| Compound | System | Method | Remark | Quadrupole coupling constant C_Q of ¹¹⁵In [MHz] | Electric field gradient asymmetry parameter |
|---|---|---|---|---|---|
| glassy InGaZnO<sub>4</sub> | In atom (neighbours O at 2.07, 2.11, 2.25, 2.26, 2.27 and 2.29 Å; nearest metal Zn at 3.09 Å; 3.21 Å from the defect) at interstitial H (charge +1; as a hydroxyl; nearest metals Zn at 2.5 Å, In at 2.6 Å, Ga at 3.0 Å, In at 3.0 Å and In at 3.2 Å) | r2SCAN | such values missed their lab check, which had only other elements; a learned potential made the glass; includes a lasting rearrangement of the glass | -236 | 0.67 |